First-principles data

- Co₂P₂O₇ (#14), (010)-oriented surface, t_film = 14.5 Å: MS-PBEl (remark: not the ground state) net spin moment 0.55 μB per atom
- perovskite FeNaF₃: r²SCAN net spin moment 0.80 μB per atom
- HfFe₂Si₂ (#57), (010)-oriented surface, t_film = 10.4 Å: vdW-DF-C09 (remark: doubtful) net spin moment 0.18 μB per atom
- FeCoNi2 (P-3m1): LDA net spin moment 1.32 μB per atom
- MoCoGa (I4mm), (100) surface, 11.0 Å film: r2SCAN+rVV10 net spin moment 0.45 μB per atom
- Ta3Mo2Fe (P4/mmm): HSE06 net spin moment 0.19 μB per atom
- CoRu₇ (#187): r²SCAN net spin moment 0.21 μB per atom
- YFeGe (I4/mmm), (100) surface, 8.0 Å film: PBEsol net spin moment 0.40 μB per atom
- ZnPt₂Rh, (100) thin film, film thickness ca. 8 Å, Miller indices {110} referred to the underlying tetragonal lattice: HSE06 net spin moment 0.23 μB per atom
- PtIrBaO₆ (#149): PBEsol net spin moment 0.16 μB per atom
- Co₃Fe₂Ge (#164), (101̄0)-oriented surface, t_film = 3.4 Å: r²SCAN net spin moment 1.83 μB per atom
- PdPtFe₃Mn (#25), (110)-oriented surface, t_film = 8.5 Å: PBEsol (remark: doubtful) net spin moment 1.43 μB per atom